DFT results

compound, space group, system, functional, remark, E_vac − EF [eV]
tetragonal intermetallic Ti₈Nb, "I4/mmm, tetragonal", "(110) facet, 18.4 Å film", GGA-PBEsol, -, 4.28
Fe4PdNi5, Pmmm, "(110) surface, 8.2 Å film", HSE06 hybrid DFT, -, 4.60
tetragonal intermetallic MoRhPt, "I4mm, tetragonal", "(110) facet, 5.8 Å film", r2SCAN+SOC, -, 4.93
hexagonal Ti₃AsSe₃, "P6₃/m, hexagonal", "(101̄0) facet, 8.5 Å film", r2SCAN meta-GGA, -, 4.48
CuAsO2, -, "neutral Cu vacancy in a sheet, 32-atom cell", TM, doubtful, 5.07
orthorhombic La₄SbSe₂S, "Imma, orthorhombic", "(110) facet, 15.2 Å film", HISS, -, 2.61
tetragonal intermetallic La₂PdGa, "P4/mmm, tetragonal", "(110) facet, 5.1 Å film", r2SCAN+SOC, -, 2.57
TaMoNiAl, F-43m, "(110) surface, 8.7 Å film", GGA-PBEsol, -, 4.49
monoclinic intermetallic MgSn₂, "C2/m, monoclinic", "(100) facet, 9.5 Å film", MS0, -, 4.28
trigonal intermetallic Pt₂PdSn₆, "P3̄m1, trigonal", "(101̄0) facet, 3.9 Å film", DFT-LDA, -, 4.75
tetragonal intermetallic Hf₂Ni₂Sn, "P4₂/mnm, tetragonal", "(100) facet, 10.5 Å film", HISS, -, 3.77
intermetallic Pt₂ZnGa₂, -, "(100) thin film, about 14 Å thick (on the ordered crystal's own axes), with In for the outermost Ga", GGA-PBEsol, -, 4.75
rhombohedral intermetallic CaRuGa₂, "R3̄m, rhombohedral", "(112̄0) facet, 10.5 Å film", HSE06 hybrid DFT, -, 3.90
trigonal intermetallic Ni₂Ga₂Al, "P3̄m1, trigonal", "(112̄0) facet, 4.0 Å film", DFT-LDA, -, 4.87
trigonal tin nickel selenide (SnNi₂Se₃), "P3̄m1, trigonal", "(0001) facet, 5.1 Å film", r2SCAN meta-GGA, -, 4.21
tetragonal copper arsenide (Cu₄As), "I4/m, tetragonal", "(110) facet, 8.2 Å film", r2SCAN+D3(BJ), -, 5.17